Within hybrid DFT (HSE06), KScZr2O6 (space group P4/mmm) is found to have a calculated VBM–CBM gap of 3.03 eV.